1. InAlGa2As3Sb in Cm: rSCAN (remark: doubtful: it includes the strain energy of another functional's geometry) energy of mixing from InGa3As3Sb and InAl3As3Sb in the Cm structure -2.683 meV/atom